We ran r2SCAN+U on cobalt pyroarsenate (P1) and found that its volumetric mass density is 4.83 g/cm3.
When Ni4Pd (Immm) is calculated with r2SCAN, the average Bader volume of Ni is 10.7 Å³ and the average Bader volume of Pd is 14.6 Å³.
We ran r2SCAN on InZnPdMg (Pmmm) and found that its density of states at the Fermi energy is 0.29 per eV per atom.
We ran r2SCAN on MnRuIr3 (C2/m) and found that its mean atomic volume is 14 A^3/atom.
We ran r2SCAN on NiSr4 (Pm-3m) and found that its mean atomic volume is 44 A^3/atom.
We ran r2SCAN on RhW4Ta5 (P4/mmm) and found that its Ta 5d electron count per atom (filled states) is 3.9, its Ta 5d-band center vs. EF (occupied states) is -2.50 eV, its W 5d electron count per atom (filled states) is 5.0, its W 5d-band center vs. EF (occupied states) is -2.20 eV, its Rh 4d electron count per atom (filled states) is 8.2 and its Rh 4d-band center vs. EF (occupied states) is -3.56 eV.
We ran r2SCAN+U on K6Na2MnW6O24·12H2O (R-3m) and found that its valence band effective density of states Nv at 300 K is 2.1e+20 cm^-3, its energy separation to the next valence band of the same spin is 0.14 eV and its splitting between the highest spin-up and highest spin-down valence states is 0.08 eV.
We ran HSE06 on GdBaLiS3 (Cmcm) and found that its theoretical Eg^dir is 2.77 eV.
We ran r2SCAN+rVV10 on Ba2Sc2Bi2P (I4/mmm) and found that its theoretical SOC-corrected band gap is 0.00 eV.
When GaNb2 (I4/mcm) is calculated with r2SCAN (remark: metallic, and in good metals electrons carry most of the heat), the B/G is 1.60, the speed of longitudinal sound waves is 6.29 km s⁻¹, the shear-wave speed cs is 3.67 km s⁻¹, the vm is 4.07 km s⁻¹, the Debye temperature θD is 471 K and the κph,min is 1.1 W/(m·K).
When LiRbTeO4 (I-4) is calculated with r2SCAN, the theoretical Eg^dir is 3.72 eV and the theoretical SOC-corrected band gap is 3.72 eV.
We ran r2SCAN on Ni4CoTa (F-43m) and found that its magnitude of the spin contribution to the tantalum magnetic moment in the presence of SOC is 0.17 Bohr magnetons, its magnitude of the spin contribution to the cobalt magnetic moment in the presence of SOC is 1.78 Bohr magnetons, its magnitude of the spin contribution to the nickel magnetic moment in the presence of SOC is 0.21 Bohr magnetons and its total spin magnetization with SOC is 2.15 μB per formula unit.
When Sn2GaNaCl6 (R3) is calculated with HSE06, the theoretical bandgap is 4.0 eV.
When ZrMoCr4 (F-43m) is calculated with r2SCAN, the PDOS(EF) of zirconium 4d orbitals per eV per atom of Zr is 0.54, the PDOS(EF) of molybdenum 4d orbitals per eV per atom of Mo is 0.81 and the PDOS(EF) of chromium 3d orbitals per eV per atom of Cr is 0.86.
When MoGaSrO5 (C2/c) is calculated with r2SCAN+U, the energy above hull (E_hull) is 66 meV/atom and the volumetric mass density is 5.13 g/cm3.
When Zn8RuY3 (R3m) is calculated with r2SCAN, the plasma energy is 2.76 eV, the RMS Fermi velocity is 3.61 ×10⁵ m/s, the product of resistivity and mean free path is 24.6 ×10⁻¹⁶ Ω m², the minimum plasma frequency is 2.21 eV, the largest principal value of ωp is 3.00 eV and the figure of merit ρλ along the optimal transport axis is 20.9 ×10⁻¹⁶ Ω m².
We ran r2SCAN+rVV10 on C8H20F4O4Te (P2_1) and found that its effective electron mass in the b direction is 20 m0 and its effective mass of electrons at an angle of 10° to [101] is 22 m0.
We ran r2SCAN on Ni2Y6Te (Immm) and found that its Ni–Ni nearest-neighbor distance is 2.57 angstrom, its minimum Y–Ni interatomic distance is 2.70 angstrom and its minimum Y–Te interatomic distance is 3.04 angstrom.
When Ir4Ca3Ge4 (Immm) is calculated with r2SCAN, the ε2 at 0.5 eV excluding the intraband (Drude) term is 53, the ε2 at 0.75 eV excluding the intraband (Drude) term is 40, the ε2 at 1 eV excluding the intraband (Drude) term is 24, the ε2 at 1.25 eV excluding the intraband (Drude) term is 21, the ε2 at 1.5 eV excluding the intraband (Drude) term is 19 and the ε2 at 2 eV excluding the intraband (Drude) term is 20.
We ran HSE06 on C8H14CdCl2N6O2 (P-1) and found that its theoretical Eg^dir is 5.39 eV and its theoretical SOC-corrected band gap is 5.36 eV.
We ran r2SCAN on RhMg3Y (P2_1/m) and found that its mean atomic volume is 22 A^3/atom.
We ran HSE06 on CrNa3K3Br8 (C2/m) and found that its theoretical bandgap is 2.9 eV.
We ran r2SCAN+U on TaMnSr2O6 (I4/mmm) and found that its Mn 3d electron count per atom (filled states) is 4.9, its centre of gravity of the occupied Mn 3d states with respect to the top of the valence band is -4.26 eV, its Ta 5d electron count per atom (filled states) is 2.4, its centre of gravity of the occupied Ta 5d states with respect to the top of the valence band is -5.18 eV, its O 2p electron count per atom (filled states) is 5.1 and its centre of gravity of the occupied O 2p states with respect to the top of the valence band is -3.68 eV.
When CuPtRhSc (Pmmm) is calculated with r2SCAN, the absorptive part ε2 of the interband dielectric function averaged from 800 to 2500 nm is 24.